formula	space group	functional	bulk modulus [GPa]
Bi$_{2}$O$_{2}$(TeO$_{3}$)	P1	r²SCAN+rVV10	50
Nb2O3F3	R-3m	r²SCAN+rVV10	91
terbium scandium selenide (TbScSe$_{2}$)	R-3m	DFT-r2SCAN	87
barium copper oxide (Ba$_{2}$CuO$_{3}$)	Cmcm	r²SCAN+U	88
scandium hafnium titanium nitride (ScHfTiN$_{3}$)	Imm2	DFT-r2SCAN	257
Ge$_{2}$SbAs$_{3}$	Pmc2$_{1}$	r²SCAN+rVV10	28
B9C2N9	R3m	DFT-r2SCAN	395
CaIrSi	P4/nmm	DFT-r2SCAN	81